Q: What does PBEsol on HSE06 geometries give for Cr on Ga's site in wurtzite GaN (P63mc) (charge -1, spin 2, about C3v symmetry, nucleus: Ga with 4 N at 1.91 to 1.96 Å, 3.19 Å from the atom with the most spin, mean of 3 alike) (remark: the isotropic part lacks core polarization)?
A: The isotropic ⁶⁹Ga hyperfine coupling a is 10.3 MHz and the axial ⁶⁹Ga hyperfine coupling b (A∥ = a + 2b) is 0.56 MHz.

Q: What does DD-PBE0 on HSE06 geometries give for Be on Ga's site next to Hf on Ga's site in beta-Ga2O3 (C2/m) (charge +1, spin 1/2, on the Ga site with 4 O at a mean 1.84 Å and the Ga site with 6 O at a mean 2.00 Å, about C1 symmetry, nucleus: Ga with 4 O at 1.83 to 1.88 Å, 3.35 Å from the atom with the most spin) (remark: the isotropic part lacks core polarization)?
A: The isotropic ⁶⁹Ga hyperfine coupling a is -3.04 MHz and the axial ⁶⁹Ga hyperfine coupling b (A∥ = a + 2b) is 0.42 MHz.